Computed values

Compound  Symmetry  System  observed  Theory  Remark  Result
RbZn2AlS4  I-42m, No. 121  -  -  r2SCAN meta-GGA  -  calculated energy gap 1.83 eV
ZrRuAu2  P4/mmm, No. 123  -  -  vdW-DF-cx  -  electronic density of states near the Fermi level (within about 0.2 eV) 0.178 states/eV per atom; avg. Fermi velocity v_F 4.062 10⁵ m/s
CaO  -  +5.4% shear strain between [110] and [001]  unstrained CaO (Fm-3m): band gap 7.0 eV  r2SCAN meta-GGA  -  calculated energy gap 4.09 eV
MgZn3S4  R3m, No. 160  on the lattice of MgZn3Se4  -  DFT (PBEsol)  without LO-TO splitting  maximum zone-center phonon frequency (no LO-TO splitting) 320 cm^-1
Sc6Sn2O  Fm-3m, No. 225  -  -  SevenNet-0 (machine-learned potential)  -  E_f -1.12 eV/atom
CaCuO2  P4/mmm, No. 123  -  -  r2SCAN meta-GGA  -  mean atomic volume 11.6 Å3/atom
Pd2HfGe2  I4/mmm, No. 139  -  -  HSE06 hybrid DFT  -  calculated energy gap 0.00 eV
MgBi2O6  P-31m, No. 162  -  -  vdW-DF-C09  -  elastic modulus C44 49.74 GPa; Poisson's ratio (Voigt–Reuss–Hill average) 0.308; longitudinal sound speed in the polycrystalline material 4.654 km s⁻¹; transverse elastic wave velocity in the polycrystal 2.450 km s⁻¹; Debye temperature Θ_D from the average sound velocity 344.7 K